Simulation summary

Ru(EtCp)(dmpd) adsorbed on Ru(10-15) precovered with 5.9 NH per nm², 1.69 nm² cell, dmpd: 2,4-dimethylpentadienyl by r²SCAN+rVV10//rev-vdW-DF2 (remark: the search may have missed a lower arrangement of the layer; a rough estimate, and no saddle; the path's top lies elsewhere) -> adlayer penetration energy, referenced to the gas-phase molecule 0.24 eV